Simulation summary

RbAg2HfBr8 in P-1, No. 2 / r²SCAN+rVV10 / EFG V_zz (Hf): -4.26 ×10²¹ V/m² / electric field gradient asymmetry η at the hafnium nucleus: 0.74 / Hf quadrupolar coupling magnitude: 347 MHz / highest pure quadrupole resonance frequency of hafnium: 70.0 MHz
C16H26Cl2CoN2O2 in P-1, No. 2 / r²SCAN+rVV10 / electron density-of-states effective mass: 10 m_e / N_C (300 K): 8.2e+20 cm^-3 / spacing of the two lowest conduction bands in the spin channel of the CBM: 1.13 eV / separation between E_c↑ and E_c↓: 1.64 eV / effective hole mass: 6.2 m_e / valence band DOS mass: 3.4 m_e
Ca3RhO6 in R-3, No. 148 / r²SCAN / magnetic moment: 0.0 μB/atom
CuMnF6 in P-1 / r²SCAN+SOC / μ_orb of Cu (spins ∥ [−0.43 0.59 1]): 0.008 Bohr magnetons / μ_orb of Mn (spins ∥ [−0.43 0.59 1]): -0.019 Bohr magnetons / μ_orb of Cu (spins ∥ [1 0.14 0.82]): 0.082 Bohr magnetons / μ_orb of Mn (spins ∥ [1 0.14 0.82]): -0.019 Bohr magnetons